DFT results

formula & system & method & Hirshfeld partial charge on the Pt atom of the first reactant [e] & second reactant's reacting N–O bond length [Å] & MBO(N–O) for the reacting bond in the second reactant & Hirshfeld charge q(N) at the reaction centre of the second reactant [e] \\
\hline
the gas-phase oxygen transfer Pt(acac)2 + N2O → PtO(acac)2 + N2 & acac: acetylacetonate & ωB97X-D3(BJ) & 0.34 & 1.18 & 1.74 & 0.22 \\